| Compound | Case | Theory | Remark | ⁹¹Zr quadrupole coupling constant C$_Q$ [MHz] | Atomic spin population (Voronoi partitioning) [electrons] |
|---|---|---|---|---|---|
| monoclinic zirconium dioxide | Zr-site Si paired with Zr-site La, charge 0, spin 1/2, about C1 symmetry, nucleus: Zr with 7 O at 2.06 to 2.28 Å, 2.19 Å from the atom with the most spin | PBEsol on HSE06 geometries | a lower, rearranged state exists | 10.3 | 0.000 |